First-principles data

Within PBEsol, SrCa2NBi in P4/mmm (remark: doubtful: the cell and its end members may not have kept one structure) is found to have a formation energy referenced to the Pm-3m phases of Ca3NBi and Sr3NBi of 17.51 meV atom⁻¹.

Within PET-OMAD-S (machine-learned potential), Sr2CaNBi in P4/mmm (remark: doubtful: the cell and its end members may not have kept one structure) is found to have a formation energy referenced to the Pm-3m phases of Ca3NBi and Sr3NBi of 13.87 meV atom⁻¹.